First-principles data

HSE06 on r2SCAN geometries predicts that a Ga atom (bonded to 5 O; 3.06 Å from the defect) at an O vacancy holding two H (charge 0; as two H on metals; the missing O was bonded to 2 In, 1 Ga and 1 Zn; nearest metals Ga at 1.8 Å, In at 2.2 Å, In at 2.3 Å, Zn at 2.3 Å and In at 3.6 Å) in amorphous InGaZnO4 cooled from the melt at 270 K/ps (remark: such values missed their lab check; a learned potential made the glass; the sign means little, as η is near 1) has a ⁷¹Ga quadrupolar coupling constant C_Q of 11.8 MHz.